{"formula": "Zn3CdSn2O8", "sg": "Pm", "xc": "MACE-MPA-0 (machine-learned potential)", "formation enthalpy [eV atom⁻¹]": -1.57}
{"formula": "Hf2Cd", "sg": "No. 139", "xc": "DFT-PBE", "formation enthalpy [eV atom⁻¹]": -0.08}
{"formula": "ScAlO3", "sg": "No. 167", "xc": "MACE-MPA-0 (machine-learned potential)", "formation enthalpy [eV atom⁻¹]": -3.32}
{"formula": "HfSnS4", "sg": "Imma", "xc": "PET-OMAD-S (machine-learned potential)", "formation enthalpy [eV atom⁻¹]": -0.97}
{"formula": "Pd4Te3S5", "sg": "No. 146", "xc": "DFT-PBE", "formation enthalpy [eV atom⁻¹]": -0.18}
{"formula": "SnGeSi4", "sg": "No. 44", "xc": "SevenNet-l3i5 (machine-learned potential)", "formation enthalpy [eV atom⁻¹]": 0.11}
{"formula": "Y2Ni2BiSb", "sg": "No. 160", "xc": "DFT-PBE", "formation enthalpy [eV atom⁻¹]": -0.80}
{"formula": "ZrMoTe4", "sg": "No. 11", "xc": "DFT (LDA)", "remark": "doubtful: it includes the strain energy of another functional's geometry", "formation enthalpy [eV atom⁻¹]": -0.48}
{"formula": "Mo2Se3Te", "sg": "No. 8", "case": "nanosheet, 1 monolayer", "xc": "DFT (LDA)", "formation enthalpy [eV atom⁻¹]": -0.50}
{"formula": "Si2Se3S", "case": "sheet", "xc": "DFT-PBE", "formation enthalpy [eV atom⁻¹]": -0.50}
{"formula": "Nb2Ti2CN3", "sg": "I4/mmm", "xc": "MACE-MPA-0 (machine-learned potential)", "formation enthalpy [eV atom⁻¹]": -1.22}
{"formula": "Rb4Au7Sn2", "sg": "No. 166", "xc": "DFT-PBE", "remark": "doubtful: it includes the strain energy of another functional's geometry", "formation enthalpy [eV atom⁻¹]": -0.33}
{"formula": "ZrW2N3", "sg": "Cmc21", "xc": "BLYP", "remark": "doubtful: it includes the strain energy of another functional's geometry", "formation enthalpy [eV atom⁻¹]": -0.72}
{"formula": "stannite Cu2CdGeSe4", "xc": "PET-MAD-S 1.6 (machine-learned potential)", "formation enthalpy [eV atom⁻¹]": -0.42}
{"formula": "high quartz (SiO2)", "experimental value": "SiO2 (phase not stated): formation enthalpy = -910.7 kJ/mol (298 K)", "xc": "DFT-PBEsol", "formation enthalpy [eV atom⁻¹]": -2.86}
{"formula": "MgCdZn2O4", "sg": "No. 6", "xc": "DFT-PBE", "formation enthalpy [eV atom⁻¹]": -1.61}
{"formula": "Hf4TiN5", "sg": "No. 166", "xc": "PET-OMat-S (machine-learned potential)", "formation enthalpy [eV atom⁻¹]": -1.79}
{"formula": "YAl5N6", "sg": "No. 10", "xc": "DFT-PBE", "formation enthalpy [eV atom⁻¹]": -1.14}
{"formula": "Na2CoRuO4", "sg": "No. 12", "xc": "DFT-PBE", "formation enthalpy [eV atom⁻¹]": -1.15}
{"formula": "LuZrSb", "sg": "No. 139", "xc": "PET-OMat-S (machine-learned potential)", "formation enthalpy [eV atom⁻¹]": -0.73}
{"formula": "Zr2AlP", "sg": "No. 31", "xc": "DFT-PBEsol", "formation enthalpy [eV atom⁻¹]": -0.96}
{"formula": "TiFeSb", "sg": "F-43m", "xc": "BLYP", "remark": "doubtful: it includes the strain energy of another functional's geometry", "formation enthalpy [eV atom⁻¹]": -0.17}
{"formula": "Mg2In4SbAs", "sg": "No. 9", "xc": "DFT-PBE", "remark": "doubtful: it includes the strain energy of another functional's geometry", "formation enthalpy [eV atom⁻¹]": -0.08}
{"formula": "In3GaSe6", "sg": "No. 146", "xc": "DFT (r2SCAN)", "remark": "doubtful: it includes the strain energy of another functional's geometry", "formation enthalpy [eV atom⁻¹]": -0.60}